crystal & space group & system & functional & remark & result \\
\hline
wurtzite CdSe & P63mc & interstitial Cr & DD-RSH-CAM & - & nearest-neighbour Cr–Se distance, charge state +2 2.72 Å; nearest-neighbour Cr–Se distance, charge state +1 2.84 Å \\
2H-tungsten diselenide & - & Cr-on-W substitution (Cr$_{W}$) & DD-RSH-CAM & - & nearest-neighbour Cr–Se distance, charge state 0 2.49 Å; distance of the Cr atom from the lattice site, charge 0 0.01 Å; nearest-neighbour Cr–Se distance, charge state -1 2.49 Å; distance of the Cr atom from the lattice site, charge -1 0.09 Å; nearest-neighbour Cr–Se distance, charge state -2 2.48 Å; distance of the Cr atom from the lattice site, charge -2 0.11 Å \\
Cr_Pt in free-standing monolayer 1T-PtSe$_{2}$ & - & - & HSE06 & r2SCAN+rVV10 and HSE06 give different structures; such sites, shapes and spins missed their lab check & nearest-neighbour Cr–Se distance in charge state +1 2.57 Å; Bader charge of Cr for the defect in charge state +1 1.21 e \\